First-principles data

rhombohedral Mg4Se3S (R3m, rhombohedral) by r2SCAN+rVV10 → aa component of the lattice thermal conductivity tensor at 300 K (BTE with r2SCAN force constants) 18.17 W m-1 K-1, κL along b at 300 K (r2SCAN, phonon BTE) 18.17 W m-1 K-1, lattice thermal conductivity κL in the c direction at 300 K from the phonon BTE with the r2SCAN functional 12.16 W m-1 K-1, κ-weighted median phonon MFP (r2SCAN, BTE, 300 K) 72.7 nm, isotope-pure κph at T = 300 K, averaged over directions (BTE, r2SCAN) 17.29 W m-1 K-1, 4-phonon to total scattering rate ratio for heat-carrying modes (phonon BTE, r2SCAN, 300 K) 14.4 %
trigonal Cu2BaGeS4 (P3121, trigonal) by r2SCAN → aa component of the lattice thermal conductivity tensor at 300 K (BTE with r2SCAN force constants) 1.84 W m-1 K-1, κL along b at 300 K (r2SCAN, phonon BTE) 1.84 W m-1 K-1, lattice thermal conductivity κL in the c direction at 300 K from the phonon BTE with the r2SCAN functional 1.71 W m-1 K-1, κ-weighted median phonon MFP (r2SCAN, BTE, 300 K) 58.0 nm, isotope-pure κph at T = 300 K, averaged over directions (BTE, r2SCAN) 1.80 W m-1 K-1, 4-phonon to total scattering rate ratio for heat-carrying modes (phonon BTE, r2SCAN, 300 K) 8.4 %
orthorhombic SiTe (Pnma, orthorhombic) by r2SCAN+D4 (remark: without scattering by electrons) → aa component of the lattice thermal conductivity tensor at 300 K (BTE with r2SCAN force constants) 0.78 W m-1 K-1, κL along b at 300 K (r2SCAN, phonon BTE) 7.92 W m-1 K-1, lattice thermal conductivity κL in the c direction at 300 K from the phonon BTE with the r2SCAN functional 2.06 W m-1 K-1, isotope-pure κph at T = 300 K, averaged over directions (BTE, r2SCAN) 3.67 W m-1 K-1, LTC in the direction of easiest heat flow at 300 K from the phonon Boltzmann equation at the r2SCAN level 7.92 W m-1 K-1
orthorhombic AlInN2 (Pmc21, orthorhombic) by r2SCAN → aa component of the lattice thermal conductivity tensor at 300 K (BTE with r2SCAN force constants) 97.33 W m-1 K-1, κL along b at 300 K (r2SCAN, phonon BTE) 62.57 W m-1 K-1, lattice thermal conductivity κL in the c direction at 300 K from the phonon BTE with the r2SCAN functional 65.95 W m-1 K-1, κ-weighted median phonon MFP (r2SCAN, BTE, 300 K) 421.2 nm, isotope-pure κph at T = 300 K, averaged over directions (BTE, r2SCAN) 75.77 W m-1 K-1, 4-phonon to total scattering rate ratio for heat-carrying modes (phonon BTE, r2SCAN, 300 K) 3.8 %
orthorhombic TaLu3O7 (C2221, orthorhombic) by r2SCAN → aa component of the lattice thermal conductivity tensor at 300 K (BTE with r2SCAN force constants) 1.81 W m-1 K-1, κL along b at 300 K (r2SCAN, phonon BTE) 2.00 W m-1 K-1, lattice thermal conductivity κL in the c direction at 300 K from the phonon BTE with the r2SCAN functional 2.65 W m-1 K-1, κ-weighted median phonon MFP (r2SCAN, BTE, 300 K) 18.0 nm, isotope-pure κph at T = 300 K, averaged over directions (BTE, r2SCAN) 2.15 W m-1 K-1, 4-phonon to total scattering rate ratio for heat-carrying modes (phonon BTE, r2SCAN, 300 K) 14.7 %
O3-NaScO2 (R-3m) by r2SCAN → aa component of the lattice thermal conductivity tensor at 300 K (BTE with r2SCAN force constants) 15.42 W m-1 K-1, κL along b at 300 K (r2SCAN, phonon BTE) 15.42 W m-1 K-1, lattice thermal conductivity κL in the c direction at 300 K from the phonon BTE with the r2SCAN functional 6.94 W m-1 K-1, κ-weighted median phonon MFP (r2SCAN, BTE, 300 K) 15.8 nm, isotope-pure κph at T = 300 K, averaged over directions (BTE, r2SCAN) 12.59 W m-1 K-1, 4-phonon to total scattering rate ratio for heat-carrying modes (phonon BTE, r2SCAN, 300 K) 9.0 %
monoclinic AlGa3N4 (Pm, monoclinic) by r2SCAN → aa component of the lattice thermal conductivity tensor at 300 K (BTE with r2SCAN force constants) 126.68 W m-1 K-1, κL along b at 300 K (r2SCAN, phonon BTE) 164.84 W m-1 K-1, lattice thermal conductivity κL in the c direction at 300 K from the phonon BTE with the r2SCAN functional 132.38 W m-1 K-1, κ-weighted median phonon MFP (r2SCAN, BTE, 300 K) 610.5 nm, isotope-pure κph at T = 300 K, averaged over directions (BTE, r2SCAN) 152.29 W m-1 K-1, 4-phonon to total scattering rate ratio for heat-carrying modes (phonon BTE, r2SCAN, 300 K) 2.7 %
rhombohedral CaGeF6 (R-3, rhombohedral) by r2SCAN → aa component of the lattice thermal conductivity tensor at 300 K (BTE with r2SCAN force constants) 1.44 W m-1 K-1, κL along b at 300 K (r2SCAN, phonon BTE) 1.44 W m-1 K-1, lattice thermal conductivity κL in the c direction at 300 K from the phonon BTE with the r2SCAN functional 1.67 W m-1 K-1, κ-weighted median phonon MFP (r2SCAN, BTE, 300 K) 2.7 nm, isotope-pure κph at T = 300 K, averaged over directions (BTE, r2SCAN) 1.52 W m-1 K-1, 4-phonon to total scattering rate ratio for heat-carrying modes (phonon BTE, r2SCAN, 300 K) 40.6 %
orthorhombic AuY2Se (Cmcm, orthorhombic) by r2SCAN (remark: without scattering by electrons; metallic, and in good metals electrons carry most of the heat; the lattice part leaves out scattering by electrons, so may be too high) → aa component of the lattice thermal conductivity tensor at 300 K (BTE with r2SCAN force constants) 5.59 W m-1 K-1, κL along b at 300 K (r2SCAN, phonon BTE) 2.48 W m-1 K-1, lattice thermal conductivity κL in the c direction at 300 K from the phonon BTE with the r2SCAN functional 6.64 W m-1 K-1, isotope-pure κph at T = 300 K, averaged over directions (BTE, r2SCAN) 4.98 W m-1 K-1, LTC in the direction of easiest heat flow at 300 K from the phonon Boltzmann equation at the r2SCAN level 6.64 W m-1 K-1
hexagonal Lu6Ca2SrO12 (P-6, hexagonal) by r2SCAN → aa component of the lattice thermal conductivity tensor at 300 K (BTE with r2SCAN force constants) 1.39 W m-1 K-1, κL along b at 300 K (r2SCAN, phonon BTE) 1.39 W m-1 K-1, lattice thermal conductivity κL in the c direction at 300 K from the phonon BTE with the r2SCAN functional 3.87 W m-1 K-1, κ-weighted median phonon MFP (r2SCAN, BTE, 300 K) 6.6 nm, isotope-pure κph at T = 300 K, averaged over directions (BTE, r2SCAN) 2.22 W m-1 K-1, 4-phonon to total scattering rate ratio for heat-carrying modes (phonon BTE, r2SCAN, 300 K) 11.7 %
tetragonal GaBe2CuS4 (I-42m, tetragonal) by r2SCAN → aa component of the lattice thermal conductivity tensor at 300 K (BTE with r2SCAN force constants) 21.30 W m-1 K-1, κL along b at 300 K (r2SCAN, phonon BTE) 21.30 W m-1 K-1, lattice thermal conductivity κL in the c direction at 300 K from the phonon BTE with the r2SCAN functional 17.55 W m-1 K-1, κ-weighted median phonon MFP (r2SCAN, BTE, 300 K) 176.7 nm, isotope-pure κph at T = 300 K, averaged over directions (BTE, r2SCAN) 20.49 W m-1 K-1, r2SCAN four-phonon scattering fraction for heat-carrying modes at 300 K 10.3 %
tetragonal WCu2Se4 (I-42m, tetragonal) by r2SCAN+rVV10 → aa component of the lattice thermal conductivity tensor at 300 K (BTE with r2SCAN force constants) 6.25 W m-1 K-1, κL along b at 300 K (r2SCAN, phonon BTE) 6.25 W m-1 K-1, lattice thermal conductivity κL in the c direction at 300 K from the phonon BTE with the r2SCAN functional 1.32 W m-1 K-1, κ-weighted median phonon MFP (r2SCAN, BTE, 300 K) 49.8 nm, isotope-pure κph at T = 300 K, averaged over directions (BTE, r2SCAN) 4.69 W m-1 K-1, 4-phonon to total scattering rate ratio for heat-carrying modes (phonon BTE, r2SCAN, 300 K) 11.4 %